## HfCp(NMe2)3 adsorbed on bare Pt(111), molecular adsorbate, areal density 0.94 nm⁻²
vdW-DF2 results
shortest N-Pt bond length between adsorbate and surface: 2.22 Å